First-principles data

a-InGaZnO4 model prepared by cooling at 270 K/ps, Zn atom (bonded to 4 O; 3.68 Å from the defect) at an O vacancy (charge 0; the missing O was bonded to 1 In, 1 Ga and 1 Zn; nearest metals Ga at 1.6 Å, In at 2.4 Å, Zn at 2.5 Å, Zn at 2.8 Å and In at 3.0 Å); DFT-r2SCAN (remark: not checked against measurements; a learned potential made the glass; it may ionize in a larger cell; with the core hole its sign may differ); initial-state Zn 1s binding energy relative to the average for zinc in the defect-free film -0.01 eV; initial-state ΔBE(Zn 1s) vs. the same atom without the defect 0.06 eV